{"formula": "Cl-terminated Si0.5Ge0.5(100)-(2×1) (one Cl per dimer atom)", "case": "reaction Cl* + PH2(tBu) → PH(tBu)* + HCl (PH2(tBu) = (tert-butyl)phosphine), surface cell area 1.22 nm²", "xc": "r²SCAN+rVV10", "remark": "one random arrangement of the alloy", "d_P-Ge (new bond, product state) [Å]": 2.35}